Computed values

crystal	symmetry	case	theory	remark	surface energy [J/m2]
Hf5In3(110)	P4/mmm	thickness t = 8.7 Å	PBEsol	-	1.67
Hf2Ni2AlSb	I-42d	(010) surface, 10.5 Å film	HISS+SOC	doubtful: it includes the strain energy of another functional's geometry	2.18
aluminium diboride(11-20)	P6/mmm	thickness t = 6.0 Å	PBEsol	-	2.39
Ga3Ge2RuY3(10-10)	P-62m	thickness t = 17.9 Å	PBEsol	-	1.34